crystal	case	method	remark	result
rhombohedral perovskite AlLaO3	point defect F_i, in the lowest form on its migration path	r2SCAN	rough, as the host's stress is far from linear; depends on the cell's size; a rival form or path lies close; not checked against measurements	relaxation volume in charge state +1 with the Fermi level at the valence band maximum 13.8 Å^3; V_rel (q = +1, EF = CBM) 12.8 Å^3
α-GaN	nearest-neighbor Cd_Ga–F_N pair, in its lowest form at each charge	DD-r²SCAN	not checked against measurements	relaxation volume in charge state +1 with the Fermi level at the valence band maximum 11.9 Å^3; V_rel (q = +1, EF = CBM) 17.9 Å^3; formation energy shift per percent of tensile biaxial (001) strain, q = +1, at EF = EV -265 meV/%; strain derivative of the defect formation energy for uniaxial stress along [100] (tensile strain positive), charge state +1, EF at the VBM, minimum over defect orientations -100 meV/%; maximum strain derivative of the defect formation energy over orientations, uniaxial tension along [100], charge state +1, Fermi level at the VBM -84 meV/%